{"formula": "Pb3SnSe4", "sg": "Pm-3m", "xc": "SCAN", "remark": "doubtful: it includes the strain energy of another functional's geometry", "energy of mixing from PbSe and SnSe in the Fm-3m structure [meV/atom]": 4.537}